Computed values

compound; symmetry; case; theory; remark; result
Nd4Ni7In8; Cmmm; -; r²SCAN; -; E_f -0.45 eV/atom
LiRh2Zn3; Cmmm; -; r²SCAN+rVV10; -; volume 13.2 Å3/atom
Sr3TeO6; R-3; -; GGA-PBEsol; -; E_f -2.40 eV/atom
Fe3AlSi2; P4/mmm; -; r²SCAN; -; magnetic moment 0.00 μ_B/atom
Zn2Sn2AsP3; C2; -; r²SCAN; -; "density 4.79 g cm⁻³; E_hull (compound itself excluded from the hull) 2 meV atom⁻¹; crystal binding energy relative to isolated atoms 3.07 eV/atom"
NaSnF5; C2/c; (100) surface; r²SCAN; -; "E_ads of CO (this calculation's functional) -0.242 eV; CO bond length after adsorption 1.122 Å"
wurtz-stannite Ag2CdGeS4; -; -; r²SCAN+rVV10; -; "conduction-band density of states effective mass 0.17 m0; valence-band DOS effective mass 1.24 m0; smallest splitting between the lowest and next conduction bands near the conduction band minimum 1.10 eV; minimum directional electron effective mass 0.17 m0; electron effective mass in the heaviest direction 0.19 m0; energy separation between the CBM and the opposite-spin conduction band edge 0.00 eV"
Mg2ScTaO6; R3; -; HSE; -; calculated minimum direct energy gap 6.25 eV
ScAl3N4; Cm; -; the study of doping limits (r²SCAN, against HSE06's band edges); -; "n-type pinning energy below the CBM -0.21 eV; lowest Fermi level attainable by p-type doping, referenced to the VBM 0.82 eV; larger of the n-type and p-type doping limits 0.82 eV"
SmFe2Al; Pmma; -; r²SCAN; "4f moments left out; the magnetic order is undecided"; "maximum local moment m_max 2.51 μB; spontaneous magnetization 0.68 T; absolute value of the spin polarization at EF 3 %; energy by which FM order is favored over the best competing order 3 meV per magnetic atom"
K3Hg8In3; Immm; (0 1 3) surface; r²SCAN+rVV10; -; surface energy per unit area 0.49 J m-2
Zn2SnO4; R-3; -; r²SCAN+rVV10; -; magnetic moment 0.00 μ_B/atom
BaSr2Au8Sn3; Pnnm; slab: large; r²SCAN; -; E_ads of COOH (r2SCAN) -1.43 eV
Ag3AuTe2; I4132; -; r²SCAN+rVV10; -; "modulus of elasticity in shear 13 GPa; Young's modulus (Y) 36 GPa"
CuBC4N4; P-43m; -; HSE; -; magnetic moment 0.00 μ_B/atom
Li2Ge2O5; Ccc2; -; HSE; -; E_f -1.92 eV/atom